Simulation summary

crystal, space group, case, functional, work function [eV]
Ag-Cu compound Ag8Cu, P-31m, "(0001)-oriented surface, 20.8 Å film", HSE06, 4.2
Mn-Ru-Al compound MnRu5Al4, P4/mmm, "(110)-oriented surface, 4.2 Å film", PBEsol+SOC, 4.7